Computed values

Task: estimate the HSE result for the Hg_Au defect (next to 2 Au, 2 In and 6 Ni) in monoclinic Au2InNi2 (C2/c) (1 in 12).
Answer: substitutional energy 0.1 eV

Task: estimate the DFT-LDA result for a 2D form of tetragonal Cu2STe (P4mm) (3 layers).
Answer: density of states within about 0.2 eV of the Fermi energy 0.674 states/eV per atom

Q: What does r2SCAN+rVV10 give for the neutral B_i defect in tetragonal AlTi3 (I4/mmm) (36-atom cell, Ti-rich)?
A: The defect formation enthalpy ΔHf is -0.2 eV.

Task: estimate the HSE result for a neutral La interstitial in LaYGa2Al2 (P-3m1) (24-atom cell).
Answer: density of states within about 0.4 eV of the Fermi energy 0.324 states/eV per atom

Task: estimate the HSE result for the neutral Vac_Pt defect in monoclinic Ge4NiPtZr2 (Pm) (32-atom cell, from the pure elements) (remark: doubtful: it includes the strain energy of another functional's geometry).
Answer: defect formation enthalpy ΔHf 1.9 eV

Q: What does HSE give for a neutral O interstitial in Sn3Se4 (R-3m) (28-atom cell, Se-rich) (remark: doubtful: it includes the strain energy of another functional's geometry)?
A: The defect formation enthalpy ΔHf is -0.3 eV.

Q: What does r2SCAN+D3(BJ)-ATM give for an orthorhombic Al2InP2Sb(100) slab (Imm2) (12.3 Å film)?
A: The calculated VBM–CBM gap is 0.9 eV.

Q: What does HSE give for the Zn_Al defect (site 2 of 3) in trigonal Al3As4Ga (P3m1) (1 in 12)?
A: The calculated maximum bandgap in the neighbourhood of the Fermi energy is 1.739 eV and the calculated E_gap (HOMO-LUMO) is 0.000 eV.
Experiment gives undoped Ga0.25Al0.75As (alloy, F-43m) a band gap of 2.0 eV (300 K, indirect, Schottky barrier photoresponse).

Task: estimate the r2SCAN-L result for a 2D form of monoclinic Nb2PdS2Se4 (C2/m) (1 layer).
Answer: density of states within about 0.2 eV of the Fermi energy 0.165 states/eV per atom

Q: What does HSE12 give for Mn3SnN (Pm-3m)?
A: The maximum spin magnetic moment on a single atom is 3.166 Bohr magnetons.
When Mn3SnN (T1 tetragonal (c/a > 1)) is measured, the ordered moment is 3.5 μB (for Mn, Mn(III) site, approximate, preliminary data, neutron diffraction).

Q: What does r²SCAN give for the P_S defect (site 4 of 4) in monoclinic Pb2S2SeSn (Pm) (1 in 8)?
A: The substitutional energy is 1.6 eV.

Task: estimate the HISS result for a rhombohedral AgNiPt2(11-20) slab (R-3m) (5.5 Å film).
Answer: magnetic moment per atom 0.5 Bohr magnetons per atom

Q: What does r²SCAN give for the Br_Se defect in tetragonal Cd7S5Se2 (I-4m2) (1 in 4)?
A: The length of lattice vector a is 4.233 angstrom, the lattice parameter c is 42.03 angstrom, the mean distance between the dopant and its 4 nearest neighbours is 2.871 angstrom and the volume change per atom is 2.157 %.

Task: estimate the BEEF-vdW result for D024 Pt3Ti (remark: doubtful: the average over energy may be far from the value at the Fermi level itself, and can even change the other way).
Answer: density of states within about 0.4 eV of the Fermi energy 0.596 states/eV per atom

Q: What does DFT-LDA give for a L12-ordered Fe3Pt(311) slab (6.6 Å film) (remark: doubtful: it includes the strain energy of another functional's geometry)?
A: The surface energy per unit area is 3.0 J m-2.

Q: What does PET-OMat-S (machine-learned potential) give for V substituting for Sc (site 1 of 2) in Sc3Te4 (Cmmm) (1 in 12)?
A: The substitutional energy is 2.4 eV.